{"compound": "ligand redistribution SiH3F(g) + BH3(g) → SiH4(g) + BH2F(g)", "method": "ωB97X-D3(BJ)", "reaction entropy at 298 K and 1 bar [J/(mol K)]": 0.4, "zero-point contribution to the reaction enthalpy [kJ/mol]": 0.5}
{"compound": "vapor-phase oxidative addition (OA) step RhH(PF3)3 + NH3 → RhH2(NH2)(PF3)3", "method": "ωB97X-D3(BJ)", "remark": "a species has a lower, rearranged form; a species is a high-lying triplet, not what would really form", "reaction entropy at 298 K and 1 bar [J/(mol K)]": -100.5, "zero-point contribution to the reaction enthalpy [kJ/mol]": -14.8}